{"compound": "monoclinic O₂Zr", "system": "Mo replacing Zr, spin-polarized, total moment 0 μB at charge state +2 and 1 μB at charge state +1", "method": "HSE06", "remark": "such barriers missed their lab check, and real ones can be far lower", "classical electron-capture energy barrier from the crossing of the configuration-coordinate curves, initial charge +2 [eV]": 1.19, "Marcus-theory energy barrier to electron capture, initial charge +2 [eV]": 1.33}
{"compound": "polar orthorhombic HfO₂ (space group Pca2_1) with 12.5% of the cations replaced by Sc and 6.25% of the anions replaced by F", "system": "σ = 0, Hf₂₈Sc₄O₆₀F₄ SQS (one configuration), homogeneous P reversal through Pbcm, O anions traversing the metal planes", "method": "r²SCAN+rVV10", "V/N_cation at the transition state [Å3]": 32.51, "calculated band-gap energy (at the transition state) [eV]": 4.74}